DFT results

When ordered Ba0.5Sr0.5O2(100) (space group C2/m) is calculated with the study of adsorption in HSE06 (starting from r²SCAN's structures), the F adsorption energy (HSE06) is 0.65 eV.

When Ba3Y2O6(101) (space group I4/mmm) is calculated with the study of adsorption in HSE06 (starting from r²SCAN's structures), the F adsorption energy (HSE06) is 0.401 eV.

We ran the study of adsorption in HSE06 (starting from r²SCAN's structures) on magnesium zirconate(0001) (space group R-3) (slab: large) and found that its F adsorption energy (HSE06) is 2.023 eV.

When Sr5CaO6(131) (space group C2/m) is calculated with the study of adsorption in HSE06 (starting from r²SCAN's structures), the F adsorption energy (HSE06) is 0.75 eV.